DFT results

According to HSE06, the B$_{\mathrm{C}}$ defect (site 1 of 6) in TiMoSiC$_{3}$ [P3m1] (1 out of 18) has a N(E) within ~0.4 eV of E$_{F}$ of 0.159 states/eV per atom.

At the LDA level, a neutral P-on-As antisite (site 1 of 3) in Al6PAs3Sb2 [Pm] (24-atom cell, from the pure elements) (remark: doubtful: it includes the strain energy of another functional's geometry) shows a formation energy of -0.15 eV.